Computed values

Compound & Symmetry & System & Theory & Remark & Result \\
\hline
SrNbO3 & R-3c & neutral O vacancy, 40-atom cell & MS-B86bl & - & D(E) averaged from about 0.4 eV below to about 0.4 eV above E$_F$ 0.304 states/eV per atom \\
Sc2NbVO8 & Amm2 & - & r2SCANh & - & median energy of optical transitions 8.647 eV \\
intermetallic NiAu$_6$Cu$_5$(001) surface & Immm & 17.9 Å film & PBEsol & - & vacuum work function 5.04 eV \\
PdNiGe (palladium nickel germanide) & P4/nmm & - & MGGAC & - & D(E) averaged from about 0.4 eV below to about 0.4 eV above E$_F$ 0.210 states/eV per atom \\
intermetallic BaAg$_5$Ga$_2$(010) surface & Immm & 7.5 Å film & HSE06 & doubtful & D(E) averaged from about 0.2 eV below to about 0.2 eV above E$_F$ 0.374 states/eV per atom \\
PbSnS2 & Pmmn & (010) surface, 5.8 Å film & HSE06 & - & CBM depth below vacuum 2.66 eV \\
intermetallic CrRh$_8$ & - & (100)-oriented slab, about 8 Å thick ({110} on the underlying cubic axes), with Ir for the outermost Rh & r²SCAN & - & vacuum work function 4.90 eV \\
Ca$_2$MgO$_3$ (calcium magnesium oxide) & Immm & (010)-oriented surface, 11.6 Å film & r²SCAN & - & ionization energy 4.44 eV \\
GaAl2PAs2 & Immm & (001) surface, 11.3 Å film & v2-sregTM & - & vacuum work function 4.64 eV \\
Si$_6$Ge$_5$Sn & Pm & neutral Li interstitial ($\mathrm{Li_{i}}$), 24-atom cell, from the pure elements & PBEsol & - & formation enthalpy 0.01 eV \\
YSc$_2$N$_3$ (yttrium scandium nitride) & Pmmn & (100)-oriented surface, 9.7 Å film & r²SCAN & - & CBM depth below vacuum 2.23 eV \\
La3TiPd12 & P4/mmm & - & AM05 & - & D(E) averaged from about 0.4 eV below to about 0.4 eV above E$_F$ 0.305 states/eV per atom \\
TaNbNi & Fddd & (010) surface, 8.4 Å film & r²SCAN & - & mean NN distance 2.545 Å; height difference between the highest and lowest nuclei in the film 7.051 Å; smallest interatomic separation 2.468 Å \\
TlSn$_2$Br$_5$ (thallium tin bromide) & Fmmm & - & HSE06+SOC & - & calculated largest energy gap near the Fermi level 3.099 eV; calculated highest occupied to lowest unoccupied eigenvalue gap 3.099 eV \\
MoReS$_3$Te & Pm & Sb-for-Mo substitution ($\mathrm{Sb_{Mo}}$) (3-fold site), 1 in 4 & HSEsol & - & D(E) averaged from about 0.4 eV below to about 0.4 eV above E$_F$ 0.211 states/eV per atom \\
CuHg$_2$AlSe$_4$ (copper mercury aluminum selenide) & I$\bar{4}$ & In-for-Al substitution ($\mathrm{In_{Al}}$), 1 in 4 & r²SCAN & - & cell parameter a 5.943 Å; cell parameter along the c axis 11.62 Å; average bond length at the dopant site (4 nearest neighbors) 2.600 Å; change in average atomic volume 1.715 % \\
intermetallic Nb$_8$AgAu$_{23}$ & I4mm & - & r²SCAN & - & D(E) averaged from about 0.4 eV below to about 0.4 eV above E$_F$ 0.516 states/eV per atom \\
PdNi2Sn4 & C2/m & (110) surface, 11.6 Å film & HSE12s & - & calculated band gap 0.00 eV \\
Ba4LiAg3Cu4As8 & I-42m & - & PBEsol & - & v$_t$ (polycrystal) 2.324 km/s; Debye temperature from elastic constants 281.7 K \\
Hf2TaS3Se3 & R3 & sheet, 1 layer & r2SCAN-L & doubtful & vacuum work function 4.89 eV \\
Ba$_2$La$_2$NiTe$_2$O$_{12}$ & R$\bar{3}$ & neutral O monovacancy ($\mathrm{V_{O}}$) (next to 1 Te), 38-atom cell & r²SCAN & - & mean outward relaxation of the nearest neighbours around the defect 0.009 Å; largest atomic shift in the host crystal 0.499 Å \\
L12 AuCu$_3$ & - & Hf-for-Au substitution ($\mathrm{Hf_{Au}}$), 1 in 8 & PBEsol & - & substitution energy 0.06 eV \\
intermetallic MgNbPd$_6$ & P4/mmm & neutral Pd monovacancy ($\mathrm{V_{Pd}}$) (next to 4 Mg and 8 Pd), 32-atom cell & HISS & - & D(E) averaged from about 0.4 eV below to about 0.4 eV above E$_F$ 0.184 states/eV per atom \\
SrZnBiH (strontium zinc bismuth hydride) & P3m1 & (11$\bar{2}$0)-oriented surface, 9.0 Å film & r²SCAN & - & ionization energy 4.41 eV \\